Computed values

cubic trimolybdenum silicide in Pm-3n, interstitial helium diffusion, at the top of the highest barrier on the 3D diffusion pathway, 3 Mo and 1 Si neighboring He by DFT-r2SCAN -> shortest He-Mo interatomic distance 1.82 angstrom, shortest He-Si interatomic distance 2.04 angstrom, He offset from the nearest ideal Mo position 1.61 angstrom, jump length λ of the helium atom 1.33 angstrom